3C-SiC (space group F-43m, cubic), Mg_Si, q = -2, n_def = 1 × 10²⁰ cm⁻³, no scattering by free carriers / r²SCAN + T-matrix and Boltzmann transport (remark: this method missed its lab check on dopants that give free carriers; the defect's scattering is probably a little low; may not be converged in the phonon mesh) / lattice thermal conductivity κ_L at 300 K including only the force-constant perturbation of the defect 325 W m-1 K-1